Q: What does BEEF-vdW give for barium at the calcium position (Ba_Ca) in In4Ni2MgCa in Amm2 (1 in 4) (remark: doubtful: it includes the strain energy of another functional's geometry)?
A: The energy of substitution is 0.42 eV.

Task: estimate the DFT (r2SCAN) result for silicon at the tin position (Si_Sn) in SnGe6 in P-1 (1 in 4) (remark: doubtful: it includes the strain energy of another functional's geometry).
Answer: energy of substitution -0.11 eV

Q: What does DFT (PBEsol) give for V substituting for Zr in ZrPdAg in P4/nmm (1 in 8)?
A: The energy of substitution is 1.08 eV.

Task: estimate the r2SCAN+SOC result for Pb substituting for In (5-fold site) in SrMgIn3 in I-4m2 (1 in 15) (remark: doubtful: it includes the strain energy of another functional's geometry).
Answer: energy of substitution 0.25 eV

Task: estimate the hybrid DFT (HSE06) result for Zr substituting for Mg in Mg2SiO4 in Fd-3m (1 in 8).
Answer: energy of substitution 2.85 eV

Q: What does DFT (r2SCAN) give for tantalum at the hafnium position (Ta_Hf) in Zr2HfSc in P4/mmm (1 in 8)?
A: The energy of substitution is 0.47 eV.

Q: What does DFT (r2SCAN) give for lutetium at the zirconium position (Lu_Zr) in Nb2ZrMgO8 in P2 (1 in 4)?
A: The energy of substitution is 2.47 eV.

Q: What does DFT (LDA) give for gallium at the tin position (Ga_Sn) (site 2 of 2) in ordered Sn0.375Si0.625 in P-4m2 (1 in 12) (remark: doubtful: it includes the strain energy of another functional's geometry)?
A: The energy of substitution is 0.01 eV.

Q: What does DFT (r2SCAN) give for silver at the platinum position (Ag_Pt) in AuPdPt2Mg4 in R-3m (1 in 8)?
A: The energy of substitution is 1.40 eV.

Task: estimate the hybrid DFT (HSE06) result for tin at the germanium position (Sn_Ge) in PdBaSiGe2 in I4mm (1 in 10) (remark: doubtful: it includes the strain energy of another functional's geometry).
Answer: energy of substitution 0.06 eV

Q: What does DFT (LDA) give for selenium at the oxygen position (Se_O) in AgSO4 in I-4 (1 in 16) (remark: doubtful: it includes the strain energy of another functional's geometry)?
A: The energy of substitution is 1.94 eV.

Q: What does hybrid DFT (HSE06) give for P substituting for Si (site 1 of 2) in NbMoSi2C4 in P3m1 (1 in 8)?
A: The energy of substitution is 0.58 eV.

Task: estimate the hybrid DFT (HSE06) result for Ga substituting for Zn in RhPt3Zn4 in P4/mmm (1 in 16).
Answer: energy of substitution -0.20 eV

Task: estimate the PET-OMat-S (machine-learned potential) result for Zn substituting for Cu (4-fold site) in Sr3Cu9Al2 in C2/m (1 in 18).
Answer: energy of substitution -0.25 eV

Task: estimate the optB88-vdW result for calcium at the scandium position (Ca_Sc) (site 2 of 2) in In3Sc4YN8 in P2/m (1 in 12) (remark: doubtful: it includes the strain energy of another functional's geometry).
Answer: energy of substitution 2.73 eV

Q: What does r2SCAN+SOC give for zirconium at the hafnium position (Zr_Hf) (site 2 of 3) in NbTa2Hf3C6 in P3m1 (1 in 9)?
A: The energy of substitution is 0.18 eV.